Calculated properties

According to HSE, the (11-20) face of trigonal Si<sub>4</sub>CGe<sub>3</sub> in P3m1 (d<sub>slab</sub> = 9.2 Å) has a CBM depth below vacuum of 4.39 eV.